Ti2SiGe in C2/m | GGA-PBEsol | electronic DOS in a window of about ±0.2 eV centered on the Fermi energy 0.530 states/eV per atom | mean carrier speed at the Fermi energy 3.500 10⁵ m/s
Li2CuGe (lithium copper germanide) in F-43m, cubic | revPBE+D3(BJ) | electronic DOS in a window of about ±0.2 eV centered on the Fermi energy 0.266 states/eV per atom | mean carrier speed at the Fermi energy 9.172 10⁵ m/s
4H-NbSe2 in P-6m2, hexagonal, 2D slab, 4-layer-thick film | r²SCAN | electronic DOS in a window of about ±0.2 eV centered on the Fermi energy 0.892 states/eV per atom
HfZrTiSe6 in P312, sheet, 2 layers | vdW-DF-cx (remark: doubtful) | electronic DOS in a window of about ±0.2 eV centered on the Fermi energy 0.093 states/eV per atom
ε-HfH2 in I4/mmm, (100) surface, 6.9 Å film | LDA (VWN) | electronic DOS in a window of about ±0.2 eV centered on the Fermi energy 0.341 states/eV per atom
Hf2TiC3 (hafnium titanium carbide) in P-3m1, trigonal, (10-10)-oriented surface, 8.3-Å-thick slab | GGA-PBE | electronic DOS in a window of about ±0.2 eV centered on the Fermi energy 0.542 states/eV per atom
ordered NbW0.5Mo0.5 in Cmm2, orthorhombic | GGA-PBE | electronic DOS in a window of about ±0.2 eV centered on the Fermi energy 0.658 states/eV per atom
NbSnS4 in P2/m, sheet, 4 layers | LDA | electronic DOS in a window of about ±0.2 eV centered on the Fermi energy 0.429 states/eV per atom
SnCuO2 (tin copper oxide) in P4mm, tetragonal, 2D slab, 2-layer-thick film | LDA (remark: doubtful) | electronic DOS in a window of about ±0.2 eV centered on the Fermi energy 0.325 states/eV per atom
B11 TiCu, (100)-oriented surface, 7.8-Å-thick slab | GGA-PBE | electronic DOS in a window of about ±0.2 eV centered on the Fermi energy 0.993 states/eV per atom
Ti4VCN4 in Immm, orthorhombic, (001)-oriented surface, 7.4-Å-thick slab | r²SCAN | electronic DOS in a window of about ±0.2 eV centered on the Fermi energy 0.550 states/eV per atom
RuFeBr6 (ruthenium iron bromide) in R3, rhombohedral, 2D slab, 2-layer-thick film | rev-vdW-DF2 | electronic DOS in a window of about ±0.2 eV centered on the Fermi energy 1.201 states/eV per atom | spin polarisation of the electronic states near the Fermi level -18.37 % | largest atomic spin magnetic moment 3.580 Bohr magnetons
AuCu3-type ScIn3 in Pm-3m, cubic, (111)-oriented surface, 10.3-Å-thick slab | LDA (remark: doubtful) | electronic DOS in a window of about ±0.2 eV centered on the Fermi energy 0.559 states/eV per atom
InPbTe2 (indium lead telluride) in P4/mmm, tetragonal, (110)-oriented surface, 12.6-Å-thick slab | LDA (remark: doubtful) | electronic DOS in a window of about ±0.2 eV centered on the Fermi energy 0.350 states/eV per atom
D023 ZrAl3 in I4/mmm, tetragonal, (100)-oriented surface, 8.0-Å-thick slab | GGA-PBEsol | electronic DOS in a window of about ±0.2 eV centered on the Fermi energy 0.546 states/eV per atom
WTe2 (tungsten telluride) in Pmn2_1, orthorhombic, 2D slab, 3-layer-thick film | LDA | electronic DOS in a window of about ±0.2 eV centered on the Fermi energy 0.218 states/eV per atom
Y2Pd2Pb intermetallic in P4/mbm, tetragonal, (100)-oriented surface, 11.6-Å-thick slab | r²SCAN+rVV10 | electronic DOS in a window of about ±0.2 eV centered on the Fermi energy 0.475 states/eV per atom
RuAl2 intermetallic, thin (10-10)-oriented layer, ~15 Å thick ({211} of the parent cubic lattice), outermost Al replaced by Mg | GGA-PBEsol (remark: doubtful) | electronic DOS in a window of about ±0.2 eV centered on the Fermi energy 0.616 states/eV per atom
hexagonal FeSe in P6_3/mmc, hexagonal | GGA-PBE | electronic DOS in a window of about ±0.2 eV centered on the Fermi energy 1.107 states/eV per atom | mean carrier speed at the Fermi energy 2.980 10⁵ m/s | spin polarisation of the electronic states near the Fermi level -43.00 % | largest atomic spin magnetic moment 2.287 Bohr magnetons
Pd7Ga3 intermetallic in C2/m, monoclinic | r²SCAN | electronic DOS in a window of about ±0.2 eV centered on the Fermi energy 0.280 states/eV per atom
Ru2CoCu in Pmmm | WC (remark: doubtful) | electronic DOS in a window of about ±0.2 eV centered on the Fermi energy 1.357 states/eV per atom | mean carrier speed at the Fermi energy 3.004 10⁵ m/s
FeB-type TiSi in Pnma, (001) surface, 7.4 Å film | r²SCAN | electronic DOS in a window of about ±0.2 eV centered on the Fermi energy 0.970 states/eV per atom
rock-salt HfC, (001)-oriented surface, 4.7-Å-thick slab | RPBE (remark: doubtful) | electronic DOS in a window of about ±0.2 eV centered on the Fermi energy 0.122 states/eV per atom
fcc Rh | r²SCAN | electronic DOS in a window of about ±0.2 eV centered on the Fermi energy 1.212 states/eV per atom | mean carrier speed at the Fermi energy 6.510 10⁵ m/s
ZrWC2 (zirconium tungsten carbide) in P-6m2, hexagonal, (11-20)-oriented surface, 7.6-Å-thick slab | GGA-PBEsol | electronic DOS in a window of about ±0.2 eV centered on the Fermi energy 0.520 states/eV per atom
MgIn3 intermetallic in I4/mmm, tetragonal, (100)-oriented surface, 11.5-Å-thick slab | PBE+D3(BJ) | electronic DOS in a window of about ±0.2 eV centered on the Fermi energy 0.389 states/eV per atom
Cu in Fm-3m, (001) surface, 8.9 Å film | LDA (remark: doubtful) | electronic DOS in a window of about ±0.2 eV centered on the Fermi energy 0.318 states/eV per atom
TiPtSiGe in Pmn2_1, orthorhombic, (100)-oriented surface, 7.2-Å-thick slab | r²SCAN | electronic DOS in a window of about ±0.2 eV centered on the Fermi energy 0.690 states/eV per atom
NbIr3, (111) film, about 9 Å thick | GGA-PBEsol | electronic DOS in a window of about ±0.2 eV centered on the Fermi energy 0.839 states/eV per atom
TaMoS4 (tantalum molybdenum sulfide) in Pm, monoclinic, 2D slab, 2-layer-thick film | r²SCAN | electronic DOS in a window of about ±0.2 eV centered on the Fermi energy 0.425 states/eV per atom
NiSi (nickel silicide) in Pmmn, orthorhombic, (100)-oriented surface, 13.3-Å-thick slab | GGA-PBEsol | electronic DOS in a window of about ±0.2 eV centered on the Fermi energy 0.311 states/eV per atom
MnP (manganese phosphide) in Pnma, orthorhombic, (001)-oriented surface, 11.6-Å-thick slab | r²SCAN | electronic DOS in a window of about ±0.2 eV centered on the Fermi energy 0.589 states/eV per atom | spin polarisation of the electronic states near the Fermi level -16.74 % | largest atomic spin magnetic moment 2.510 Bohr magnetons